Calculated properties

Calculations on the recoil ejection of Al from the surface of amorphous Al2O3 bearing F, in a rearranged configuration (kick along the outward normal to Al, 3 Al-O and 1 Al-F bonds to the surface, 2.74 Å below the highest atom, 1.11 nm² cell at 0 K, one trajectory at 20.64 eV recoil) with r2SCAN molecular dynamics (remark: a learned potential made the glass) yield a force pulling the Al back (at 4.5 fs) of 4.21 eV/Å, a force pulling the Al back (at 9.26 fs) of 6.13 eV/Å, a force pulling the Al back (at 13.56 fs) of 6.27 eV/Å, a force pulling the Al back (at 19.34 fs) of 6.46 eV/Å, a force pulling the Al back (at 26.11 fs) of 3.43 eV/Å and a force pulling the Al back (at 32.48 fs) of 2.11 eV/Å.